{"formula": "interstitial hydrogen near the interface of a HfO2/SiO2 stack on Si0.75Ge0.25(001) strained to the Si lattice", "case": "in Si0.75Ge0.25, 6.6 Å from the lower Si0.75Ge0.25(001)/SiO2 interface (no. 4), bonded to 2 Si for q = +1 and 1 Si for q = -1", "xc": "HSE", "remark": "one site in one model; this method missed its lab check", "defect transition level (+1/-1) above E_V of Si0.75Ge0.25 [eV]": 0.50, "CTL (+1/-1) depth below the Si0.75Ge0.25 CBM [eV]": 0.41, "ε(+1/-1) − E_VBM, a-HfO2 [eV]": 3.98, "thermodynamic transition level (+1/-1), energy below the conduction band minimum of amorphous HfO2 [eV]": 1.58, "ε(+1/-1) − E_VBM, a-SiO2 [eV]": 4.55, "thermodynamic transition level (+1/-1), energy below the conduction band minimum of amorphous SiO2 [eV]": 2.93}
{"formula": "SiO2/Si0.75Ge0.25(001) interface with the Si0.75Ge0.25 strained to Si", "case": "Si dangling bond (backed by two Si and one Ge, a centre of the Pb family) near the interface, at a depth of 0.9 Å in the Si0.75Ge0.25 from interface 1", "xc": "TASK", "remark": "one site in one model; one charge is only metastable; the same calculation in HSE06 failed its lab check on Si and SiC", "defect transition level (+1/0) above E_V of Si0.75Ge0.25 [eV]": -0.48}
{"formula": "Si vacancy near the interface of coherently strained Si0.75Ge0.25 on a Si(001) substrate", "case": "7.6 Å from interface 1 on the Si0.75Ge0.25 side, at a site with 1 Ge and 3 Si nearest neighbours", "xc": "HISS", "remark": "one site in one model; one charge is only metastable; the same calculation in HSE06 missed its lab check", "defect transition level (+2/+1) above E_V of Si0.75Ge0.25 [eV]": -0.13}